First-principles data

crystal, case, theory, remark, smallest bond length d(Ti–O) [Å], longest Ti–O bond length [Å], titanium–chlorine bond distance to the adsorbate [Å]
clean (101)-oriented anatase-type TiO₂ surface, "surface Ti atom (bonded to 5 O, and to Cl of the adsorbate; 0.8 Å below the adsorbate-free surface's top heavy atom) beside intact adsorbed Si2Cl6, 0.86 nm⁻² coverage", r²SCAN+rVV10, "at best metastable, as a reacted form is lower", 1.79, 2.03, 2.87